Simulation summary

Compound; Case; Theory; Remark; Quadrupole interaction constant eQV_zz/h for zirconium-91 [MHz]
m-O2Zr; Si replacing Zr adjacent to Si replacing Zr (Si_Zr–Si_Zr), charge -1, spin 1/2, about C1 symmetry, nucleus: Zr with 7 O at 2.07 to 2.26 Å, 3.37 Å from the atom with the most spin; DD-PBE0 on HSE06 geometries; "not checked against measurements; this charge is never the stable one"; -18.2